Calculations on the N-terminated rock-salt TaN(111) / MnP-type NiSi(010) junction (lower crystal first, 10:3 ratio of surface cells, max. strain 1.7%, 7° between close-packed directions of adjacent crystals) with LAK + Landauer transport (remark: the same calculation in r2SCAN missed its lab check on sharp joins of pure metals; an idealized interface; may not be converged) yield an ASR (area-specific resistance) of 3.52 fΩ m², an average reflection probability for electrons incident from the lower TaN of 87.4 %, a mean electron reflection probability, upper NiSi side of 61.1 % and a Landauer conductance per unit area of 0.2110 ×10¹⁵ S/m². With PBEsol + Landauer transport, we obtain for the Σ83 (119)[1-10] symmetric tilt grain boundary in fcc Al (remark: the same calculation in r2SCAN missed its lab check) an ASR (area-specific resistance) of 0.266 fΩ m², a mean probability of electron backscattering at the interface of 29.0 % and a Landauer conductance per unit area of 1.091 ×10¹⁵ S/m².